Si₂CN₄ (#41), Ga at the Si position (GaSi) | r2SCAN with HSE06 band edges (remark: a further charge may be stable; this method missed its lab check) | q_max (stable charge states): 0.00 e | lower limit of the stable charge states: -1 e
O-vacancy defect near the interface between Al₂O₃ and GaN(0001), Al₂O₃/GaN interface #1 (Ga-polar, (0001)), 2.7 Å on the amorphous Al₂O₃ side, bonded to 3 Al | r²SCAN (remark: one site in one model; one charge is only metastable; a nearby site is lower; a lower state of another sort isn't counted; the carrier is trapped on other atoms nearby; not converged with the cell's size; the same calculation in HSE06 missed its lab check) | thermodynamic charge transition level ε(+1/0) referenced to the GaN valence band maximum: 2.42 eV
non-crystalline InGaZnO₄, In atom (bonded to 6 O; 2.76 Å from the defect) at interstitial H (charge -1; as a hydroxyl; nearest metals In at 2.5 Å, Ga at 2.6 Å, Ga at 2.7 Å, In at 2.8 Å and Ga at 2.9 Å) | HSE06 on r2SCAN geometries (remark: such values missed their lab check, which had only other elements; a learned potential made the glass; metals trap two of the electrons, and in HSE06 such forms are almost never as stable as charge +1) | ¹¹⁵In C_Q: -84 MHz
amorphous indium-gallium oxide (1:5 In:Ga), O atom (bonded to 3 Ga; 1.90 Å from the defect) at interstitial H (charge +1; as a hydroxyl; nearest metals Ga at 2.4 Å, Ga at 2.5 Å, In at 2.7 Å, Ga at 2.8 Å and Ga at 3.0 Å) | r²SCAN (remark: not checked against measurements; a learned potential made the glass; without the cell's charged background, about 0.2 eV higher per unit of positive charge; with the core hole its sign may differ) | O 1s BE shift (initial state only) vs. mean O BE of the defect-free film: 0.18 eV | initial-state O 1s core-level shift (CLS) from the same atom's binding energy in the pristine structure: 0.12 eV
bond cleavage in gaseous RuH₃⁻ yielding RuH₂⁻ and a neutral H atom | ωB97M-V//ωB97X-D3(BJ) (remark: not checked against measurements; a ground state's spin is unsure) | fragmentation energy at 0 K: 2.49 eV
amorphous In-Ga-Zn oxide (In:Ga:Zn = 2:3:1), Ga atom (neighbours O at 1.81 and 1.89 Å; H at 1.58 and 1.62 Å; nearest metal Ga at 3.03 Å; 1.58 Å from the defect) at an O vacancy holding two H (charge 0; as two H on metals; the missing O was bonded to 2 In, 1 Ga and 1 Zn; nearest metals In at 1.8 Å, Ga at 2.1 Å, Zn at 2.4 Å, In at 2.4 Å and In at 3.4 Å) | HSE06 on r2SCAN geometries (remark: such values missed their lab check; a learned potential made the glass) | ⁷¹Ga quadrupolar coupling constant C_Q: 16.6 MHz | electric field gradient asymmetry parameter: 0.39
wurtzite ZnO doped with 4.17% Ca on the cation sites, relaxed lattice parameters and positions (zero stress), one Zn₄₆Ca₂O₄₈ SQS, no configurational averaging | r2SCAN+rVV10 | density (ρ): 5.611 g cm⁻³ | effective polar phonon frequency (⊥ c): 404 cm-1 | effective frequency of polar phonons polarised along c: 378 cm-1
NiSi₂ (nickel silicide) (#225), P at the Ni position (PNi) | GGA-PBEsol (remark: not checked against measurements; the real crystal may never be dilute in its defects) | formation energy relative to the most stable P site in the extreme Ni-rich limit, where a native defect has zero formation energy: 1.97 eV | formation energy relative to the most stable P site in the extreme Si-rich limit, where a native defect has zero formation energy: 0.00 eV | ΔE_f relative to the most stable P site (midpoint chemical potentials): 0.91 eV
amorphous In-Ga-Zn oxide (In:Ga:Zn = 1:1:4), O atom (neighbours Ga at 1.87 Å (which has 3 O), Zn at 1.98 Å (4 O), In at 2.28 Å (5 O), In at 2.57 Å (6 O); 2.77 Å from the defect) at an O vacancy holding two H (charge 0; as two H on metals; the missing O was bonded to 2 Ga and 1 Zn; nearest metals Zn at 1.9 Å, Ga at 1.9 Å, Ga at 2.1 Å, Ga at 3.0 Å and Ga at 3.1 Å) | HSE06 ΔSCF on r2SCAN geometries (remark: not checked against measurements; a learned potential made the glass; includes a lasting rearrangement of the glass) | O 1s XPS binding energy shift vs. the mean over O atoms in the defect-free film: -0.14 eV
α-quartz SiO₂ (#154), As–H defect pair (As_Si–Hᵢ), charge -1, spin 1/2, about C1 symmetry, nucleus: O with 1 Si at 1.58 Å and 1 As at 1.92 Å, 1.92 Å from the atom with the most spin | HSE (remark: this charge is never the stable one) | ¹⁷O A-tensor eigenvalue of smallest magnitude: -0.13 MHz | ¹⁷O HFC principal value A_ii (second largest in magnitude): 1.27 MHz | ¹⁷O principal hyperfine coupling constant (largest in magnitude): -42.6 MHz | A_iso^core(¹⁷O): 11.1 MHz
3C-SiC, vacancy on the Si sublattice (VSi), 3C polytype, charge -1, spin 3/2, about Td symmetry, nucleus: Si with 4 C at 1.83 to 1.91 Å, 1.83 Å from the atom with the most spin, mean of 12 alike | PBEsol on HSE06 geometries (remark: the isotropic part lacks core polarization) | ²⁹Si Fermi contact term: 6.51 MHz | anisotropic part b of the silicon-29 hyperfine interaction (where A∥ = a + 2b): -0.19 MHz
two CsCl-type IrAl(110) crystals separated by 7 atomic planes of rock-salt TiN(111) with Ti termination, films in order from the bottom, supercell of 6/10/6 surface cells, strained ≤ 1.3% to match, close-packed rows of each film at 19° then 19° to those of the film below | LAK + Landauer transport (remark: the same calculation in r2SCAN missed its lab check on sharp joins of pure metals; an idealized interface) | specific resistance: 11.8 fΩ m² | 1 − T̄ (T̄ = mean electron transmission probability): 76.4 % | area-normalized Landauer conductance: 0.06477 ×10¹⁵ S/m²
bixbyite In₂O₃, S at the O position (SO), neutral point defects, number density 1·10²⁰ cm⁻³ | HSE06 (partly with r2SCAN force constants) + T-matrix and Boltzmann transport (remark: the same calculation in r2SCAN missed its lab check) | κ_L (300 K, defect mass perturbation only): 12.7 W m⁻¹ K⁻¹ | lattice thermal conductivity at 300 K with defect scattering from force-constant changes only: 11.7 W m⁻¹ K⁻¹
Te-doped monoclinic ZrO₂ (P21/c) with 12.5% of cation sites substituted, relaxed lattice parameters and positions (zero stress), one Zr₂₈Te₄O₆₄ SQS, no configurational averaging | r2SCAN+rVV10 | ε_r^S (static, mean): 23.8 | lowest principal static dielectric constant at constant strain: 19.3 | intermediate principal value of the clamped static dielectric tensor: 24.5 | largest eigenvalue of the static dielectric tensor at fixed strain: 27.5
Cu-Al compound CuAl₂ (#140), bound I–vacancy pair, with the vacancy on the Al site,, I coordinated by 4 Cu and 11 Al | r2SCAN+rVV10 on rescaled r2SCAN geometries (remark: not checked against measurements; the small cell strains the interstitial, raising its energy) | binding energy E_b between the vacancy and the I interstitial (zero-point vibrations omitted, positive if binding is favourable): 3.30 eV | zero-point-corrected vacancy binding energy E_bind of interstitial I (ZPE from r2SCAN, positive when binding is favorable): 3.31 eV
bare Mo(110), surface Mo atom (bonded to 10 Mo, and to 2 N and Mo of the adsorbate; 0.2 Å above the adsorbate-free surface's top heavy atom) beside reacted Mo(NtBu)2(NMe2)2 (split into C10H24MoN3 (on Mo) and C2H6N (on Mo)), coverage 0.65 per nm² | r2SCAN on r2SCAN+rVV10 geometries (remark: other products may be lower) | Q_Bader of Mo (ground state): 0.32 e | net Bader charge of the core-ionized molybdenum atom, core-hole charge included: -0.12 e
aluminum–titanium co-doped tetragonal ZrO₂ (P42/nmc), on 12.5% and 6.25% of cation sites respectively, with 3.12% of O sites vacant as compensation, relaxed lattice parameters and positions (zero stress), one Zr₂₆Al₄Ti₂O₆₂ SQS, no configurational averaging | r2SCAN+rVV10 | O effective coordination number: 2.9 | average length of bonds to O: 2.067 angstrom
amorphous phase of In-Ga-Zn-O with 2:2:1 cation stoichiometry, H atom (of a hydroxyl; nearest O at 0.976 and 2.04 Å; its O has Zn at 2.00 Å (which has 4 O), In at 2.18 Å (6 O)) at interstitial H (charge +1; as a hydroxyl; nearest metals Zn at 2.4 Å, Zn at 2.4 Å, In at 2.7 Å, In at 3.4 Å and Ga at 3.5 Å) | r²SCAN (remark: such values missed their lab check, which had only other elements; a learned potential made the glass) | nuclear quadrupole coupling constant C_Q of ²H: 0.265 MHz | electric field gradient asymmetry parameter: 0.07
polar o-ZrO₂ with 6.25% of the cations replaced by Ba and 3.12% of the O sites left vacant as compensation, mechanically free, single Zr₃₀Ba₂O₆₂ SQS, monodomain, long axis as 1, polarization as 3, sign of P taken from the fluorite reference | r²SCAN (remark: not checked against measurements) | piezoelectric coefficient e33: -1.57 C m⁻² | piezoelectric coefficient e31: -1.89 C m⁻² | piezoelectric coefficient e32: -2.39 C m⁻² | piezoelectric coefficient e15: -0.46 C m⁻² | piezoelectric coefficient e24: 0.50 C m⁻²
t-phase ZrO₂ (space group P42/nmc) with 3.12 cation% C, relaxed lattice parameters and positions (zero stress), one Zr₃₁CO₆₄ SQS, no configurational averaging | GGA-PBEsol (remark: not checked against measurements; the cell is held, and may deform if free) | average high-frequency dielectric constant ε_∞: 5.50
bare Cu(111), reaction BuSH → SBu* + H* (by S-H scission; BuSH = butanethiol), 0.88 nm² cell, gas at 10 Pa | transition-state theory on rev-vdW-DF2//r2SCAN+rVV10 (remark: this method missed its lab check on sticking probabilities; assumes that the H is carried off) | base-10 logarithm of the per-site net rate in s⁻¹ at 150 °C, assuming no competing reactions: 4.4 | base-10 logarithm of the per-site net rate in s⁻¹ at 250 °C, assuming no competing reactions: 4.2 | base-10 logarithm of the per-site net rate in s⁻¹ at 350 °C, assuming no competing reactions: 3.8 | base-10 logarithm of the per-site net rate in s⁻¹ at 450 °C, assuming no competing reactions: 3.4
Ti-Ni-Cu compound TiNi₂Cu (#59), (101)-oriented top face, current lying in the (101) plane and normal to [010], single-crystalline, specularity p = 0, a axis shorter than b | r2SCAN + a Boltzmann size-effect model (remark: not checked against measurements; its bulk resistivity comes from a calculation that missed its lab check) | 295 K resistivity of a square nanowire, 5 nm × 5 nm cross-section: 55.8 μΩ cm | 295 K resistivity of a square nanowire, 10 nm × 10 nm cross-section: 37.2 μΩ cm | 295 K resistivity of a square nanowire, 20 nm × 20 nm cross-section: 28.0 μΩ cm
the gas-phase reaction InH3(OH2) → InH3 + H2O | PBE0-D3(BJ) | In-O internuclear distance to the outgoing ligand in the undissociated reactant: 2.441 angstrom | total Wiberg-Mayer bond order to the leaving ligand: 0.23 | relaxed bond stiffness (inverse compliance) of the bond being cleaved: 41 N/m | QTAIM charge of the leaving ligand in the reactant: 0.04 e | bond snapping energy (electronic, unrelaxed fragments): 53 kJ mol⁻¹
gas-phase reaction AlH2(Me-amd) → AlH(CH3NC(CH2)NCH3) + H2, Me-amd: N,N'-dimethylacetamidinate | RPBE//PBE0-D3(BJ) (remark: the same calculation in ωB97M-V missed its lab check on main-group barriers) | enthalpy barrier at 298 K for one step: 200.1 kJ mol⁻¹
gaseous HfHF3, name: trifluorohydridohafnium | ωB97M-V//ωB97X-D3(BJ) | H 1s character of the vertically ionized orbital: 64 % | Hf 5d character of the vertically ionized orbital: 17 % | Hf 6s character of the vertically ionized orbital: 12 % | vacated-MO fraction outside the free atoms' occupied AO shells (vertical ionization): 4 % | RMS radius of the orbital vacated by vertical ionization: 1.2 angstrom
the gas-phase reaction SeH(nPr) → SeH2 + propene | CCSD(T)//PBE0-D3(BJ) (remark: not checked against measurements) | ΔH_rxn at 298 K: 74.3 kJ mol⁻¹
gaseous MoCpMe(CO), name: carbonyl(cyclopentadienyl)(methyl)molybdenum | ωB97M-V without VV10//ωB97X-D3(BJ) (remark: not checked against measurements; a ground state's spin is unsure) | static isotropic electronic polarizability α_iso: 18.4 Å³
COH* dissociation to CO* + H* at the (211) surface of iridium | rev-vdW-DF2 (remark: this method missed its lab check) | E_a from the adsorbed reactant: 0.42 eV
clean amorphous Al₂O₃ surface, Cl atom (bonded to Al, and to Al of the surface) of intact adsorbed AlMe2Cl, adsorbed at a surface density of 0.90 × 10¹⁴ per cm² | PBEsol ΔSCF on r2SCAN+rVV10 geometries (remark: not checked against measurements; one small patch, and a learned potential made the glass; at best metastable, as a reacted form is lower) | core-level Cl 2p3/2 binding-energy shift (relative to Cl bonded to Al in gaseous AlMe2Cl): 0.04 eV
Al2SiO5 on GaN(0001), Si atom (bonded to 3 O at 1.58 to 1.62 Å and 1 N at 1.76 Å; 0.7 Å into the amorphous Al2SiO5 from the interface at the N face (000-1) of GaN) in a stack | PBEsol ΔSCF on HSE06 geometries (remark: atoms' shifts narrowly missed their lab check; one small model of the interface; the frozen core made Si's shifts 12% too large in test molecules) | Si 2p binding energy shift relative to the average inside the amorphous Al₂SiO₅: -0.44 eV | initial-state Si 2p core-level shift with respect to the average line position inside the a-Al₂SiO₅: -0.11 eV | screening contribution to the Si 2p binding energy shift relative to the average in the amorphous Al₂SiO₅ interior: -0.33 eV
the gas-phase dissociative ionization e⁻ + RuMeCl → RuMe + Cl⁺ + 2 e⁻ | CCSD(T)//ωB97X-D3(BJ) (remark: not checked against measurements; a ground state's spin is unsure) | E_th (thermochemical, 0 K): 16.65 eV
a-HfO₂ with a surface OH coverage of 6.7 per nm², reaction Ru(tmm)(CO)3 → Ru(tmm)(CO)2* + CO (Ru(tmm)(CO)3 = tricarbonyl(trimethylenemethane)ruthenium), cell footprint 1.19 nm², gas pressure set to 10 Pa | transition-state theory on r2SCAN+rVV10 (remark: not checked against measurements; one patch of a glass that a learned potential made; with estimated vibrations) | activation energy from the local Arrhenius slope for gaseous product desorption at 250 °C: 0.36 eV | log10 A (s⁻¹) for desorption of the gaseous product at 250 °C: 13.9 | log10 of the desorption rate constant of the gaseous product in s⁻¹ at 250 °C: 10.4